Simulation summary

We ran DFT-PBEsol on Au segregated to the coincidence interface between Mo(001) and TiN(001) (Γ = 1/0.79 atoms/nm², 8:9 interface supercell, twisted by 45°, TiN lattice strained -0.7% and -0.7%) (remark: the same calculation in r2SCAN missed its lab check; an idealized interface, with no sites tried inside the TiN) and found that its Rice-Wang change in the work of separation per solute atom (negative if embrittling) (solute on the Mo fracture surface) is 0.32 eV.
We ran DD-PBE0 on HSE06 geometries on the (V_Si + P_Si) complex in hafnon (hafnium(IV) silicate) (charge 0, spin 1/2, about C1 symmetry, nucleus: O with 2 Hf at 1.94 to 1.97 Å, 2.5 Å from the atom with the most spin) and found that its isotropic ¹⁷O hyperfine coupling a is -17.9 MHz, its axial ¹⁷O hyperfine coupling b (A∥ = a + 2b) is -5.27 MHz and its net spin on the atom (in its Voronoi cell) is 0.029 electrons.
We ran r2SCAN on r2SCAN+rVV10 geometries on the reaction Si-CH3 + H2S → Si-SH + CH4 of one molecule with one Si-CH3 bond in OSG network (SiCOH) of composition Si₃₀C₁₀O₅₅H₃₀ with a third as many CH3 groups as silicon atoms (scission of one 1.84 Å bond chosen for its low-lying transition state, with 3 O and 1 C around the attacked silicon and 3 H and 1 Si around the leaving carbon, whose other bonds lie 109°, 111° and 112° from it) (remark: barely checked against measurements; the glass is a bond-switching model; probably about 0.2 eV too low, to judge by coupled cluster on molecules) and found that its transition-state energy (relative to the free gas and the empty glass) is 2.24 eV and its activation barrier (from the molecule's lowest state beside the bond) is 2.45 eV.
We ran hybrid DFT (HSE06) on the Sn_Y defect in cubic yttrium sesquioxide (Y site type: 6 × O at mean 2.28 Å, spin polarization 0 μB at q = -1 and 1 μB at q = -2) (remark: one charge is never the lowest (negative U); the host also self-traps holes; such energies were too low in their lab check) and found that its vertical emission energy if radiative (hole capture at charge -2) is 3.96 eV.
When the reaction Zr(OCH3)3* + F* + Si(CH3)3(OCH3)(g) → Zr(OCH3)4* + SiF(CH3)3(g) at a top Zr atom (originally bonded to 6 F) on a-ZrF₄ (1.39 nm² surface cell) is calculated with rev-vdW-DF2//r2SCAN+rVV10 (remark: not checked against measurements; a state may be metastable; one site of one small amorphous model), the reaction energy of the ligand's uptake is 0.19 eV.
When O_2Ge≡Si• near the interface of SiO₂ on Ge(001) (1.1 Å into the amorphous SiO2 from interface 2, total charge 0, reaction: Si• + NH3 → Si-NH2 + H) is calculated with LC-ωPBE (remark: one path at one site in one model; the bonds that change differ from those named; the released atom ends up bonded, not free; an end point may not be fully relaxed; more than one step, with one saddle converged; the path dips below its end; the products have a lower arrangement; not checked against measurements), the reverse barrier is 0.48 eV.
We ran TASK on r2SCAN geometries on heavily doped AlAs (F-43m) with 1.56% substitution of As by S ([S] = 3.4×10²⁰ cm⁻³) (periodic neutral impurities, r2SCAN lattice of the undoped host, spin-orbit coupling neglected) (remark: not checked against measurements) and found that its Fermi level above the conduction band edge is 0.228 eV.
When the reaction Rh(CH2CHCH2)(CO)2(g) + 7/2 H2(g) → Rh(s) + 2 CO(g) + 3 CH4(g) is calculated with optB88-vdW//rev-vdW-DF2 (remark: this method missed its lab check, putting depositions too far uphill), the electronic reaction energy is -2.18 eV, the reaction free energy with each gas at 1 bar (200 °C) is -2.20 eV, the reaction free energy with each gas at 1 bar (300 °C) is -2.29 eV and the reaction free energy with each gas at 1 bar (400 °C) is -2.36 eV.
We ran rev-vdW-DF2 on the reaction SiH2Cl2* → SiH2Cl* + Cl* on Si-terminated Mo3Si(110) precovered with 7.4 Br per nm² (1.35 nm² cell) (remark: this method missed its lab check on clean surfaces' barriers; it binds differently on the clean surface) and found that its energy of the transition state less that on the clean surface, both relative to the gas is 3.17 eV.
When the F-doped Σ9 (114)[11̄0] symmetric tilt grain boundary in fcc Cu (taking the place of copper atoms, 0.92 solute atoms per square nanometre) is calculated with DFT (r2SCAN) (remark: a lower structure may exist), the shortest F-Cu distance is 2.29 Å, the Bader charge of the F solute is -0.76 e and the expansion normal to the boundary, relative to the clean one is 0.00 Å.
We ran HSE06//r2SCAN+rVV10 on C/InAs(110) (single adatom, bare surface) (remark: the same calculation in r2SCAN+rVV10 missed its lab check on barriers; the adatom is metastable, as it's lower once it enters or rearranges the surface; it may sink or react before it hops; assumes that the spin changes freely along the path) and found that its hopping diffusion barrier in the easiest direction is 1.037 eV and its hopping diffusion barrier in the second easiest direction is 1.652 eV.
When the ligand transfer F* + SiF2Cl2 → Cl* + SiF3Cl, which hands Cl to a top Li atom (originally bonded to 5 F) on (100) surface of LiF (1.18 nm² surface cell) is calculated with HSE06-D3(BJ)//r2SCAN+rVV10 (remark: not checked against measurements), the adsorption energy before reaction (negative if bound) is -0.55 eV, the reaction energy (from the separated reactants to the separated products) is -0.38 eV, the reaction energy (from the separated reactants to the adsorbed products, before desorption) is -0.76 eV and the desorption energy of the gaseous product is 0.38 eV.